Calculated properties

In<sub>3</sub>P<sub>2</sub>N (space group P3m1) by r2SCAN+rVV10+SOC => heat of formation -0.1 eV/atom
Ni2MoWGe4Si4 (space group C222) by LAK (remark: doubtful: it includes the strain energy of another functional's geometry) => heat of formation 0.3 eV/atom